Computed values

Q: What does r2SCAN+U give for orthorhombic perovskite sodium iron trifluoride?
A: The formation energy is -2.72 eV/atom.

Task: estimate the r2SCAN+rVV10 result for KCuGaF6 (P-421m).
Answer: formation energy -2.62 eV/atom

Task: estimate the r²SCAN result for BeCO3 (I41/acd).
Answer: formation energy -2.05 eV/atom
Experimentally, BeCO3 (phase not stated) has a formation enthalpy of -245 kcal/mol (298.15 K).

Task: estimate the r²SCAN result for CaTa2O6 (P-31m).
Answer: formation energy -3.24 eV/atom